Computed values

Crystal & Symmetry & Method & Transverse sound velocity vt of the polycrystalline aggregate [km/s] & Elastic-constant Debye temperature TD [K] \\
\hline
La2Zn2SiGe & C2/m & DFT (r2SCAN) & 3.126 & 362.0 \\